With HSE, we obtain for Cs$_{2}$MgBr$_{3}$Cl [Immm] an elastic Debye temperature θ$_{D}$ of 143.8 K. With GGA-PBEsol, we obtain for ordered In$_{0.5}$Al$_{0.5}$P$_{0.5}$As$_{0.5}$ [P222$_{1}$] an elastic Debye temperature θ$_{D}$ of 328.9 K. With GGA-PBEsol, we obtain for Y$_{8}$C$_{4}$Bi [C2/m] an elastic Debye temperature θ$_{D}$ of 278.9 K. With r²SCAN, we obtain for MgTaZnSn [P$\bar{1}$] an elastic Debye temperature θ$_{D}$ of 310.8 K. Calculations on TaPt$_{2}$Pd [Pmmn] with GGA-PBEsol yield an elastic Debye temperature θ$_{D}$ of 318.2 K. With GGA-PBEsol, we obtain for Pd$_{3}$InSn [C2/m] an elastic Debye temperature θ$_{D}$ of 225.5 K. With DFT-LDA, we obtain for CsNaPo [P4/nmm] an elastic Debye temperature θ$_{D}$ of 118.6 K. Calculations on Ca$_{2}$MnO$_{3}$ [Immm] with HSE yield an elastic Debye temperature θ$_{D}$ of 607.2 K. Calculations on Nb3WMo8 [Immm] with GGA-PBEsol yield an elastic Debye temperature θ$_{D}$ of 426.8 K. Calculations on Sc$_{3}$Ta$_{2}$NbC$_{6}$ [C2/m] with GGA-PBEsol yield an elastic Debye temperature θ$_{D}$ of 691.5 K. Calculations on ordered CaSi$_{0.5}$Ge$_{0.5}$O$_{3}$ [Fm$\bar{3}$m] with rigid-ion Morse (force field) yield an elastic Debye temperature θ$_{D}$ of 771.0 K. Calculations on Rh$_{3}$Ga$_{2}$S$_{2}$ [R$\bar{3}$m] with GGA-PBEsol yield an elastic Debye temperature θ$_{D}$ of 378.3 K.